Formula & Space group & System & Method & Remark & Defect formation energy [eV] \\
\hline
Al2TaNbO8 & C2 & neutral tantalum-on-aluminum antisite defect (site 2 of 2), 24-atom cell, from the pure elements & DFT-PBEsol & doubtful & 2.98 \\
HfTi5N4 & P-1 & neutral missing nitrogen atom (next to 1 Hf and 5 Ti), 30-atom cell, from the pure elements & PET-OMat-S (machine-learned potential) & - & 3.88 \\
ScPt2Zn & P63/mmc & neutral scandium interstitial, 32-atom cell, from the pure elements & DFT-PBEsol & - & -1.41 \\
NbVGe2Sb2 & P4mm & neutral antimony-on-vanadium antisite defect, 24-atom cell, from the pure elements & MS-B86bl & doubtful: it includes the strain energy of another functional's geometry & 4.23 \\